First-principles data

* C4H10Cl2N10Zn (C2/c): r²SCAN+rVV10 calculated E_gap 4.7 eV